Simulation summary

Na4 Se6 Si2 Sn1 (space group C2)
functional: r²SCAN
formation enthalpy: -0.97 eV atom⁻¹

Ge2 Ni1 Pd1 Y1 (space group I-4m2)
functional: r²SCAN
formation enthalpy: -0.74 eV atom⁻¹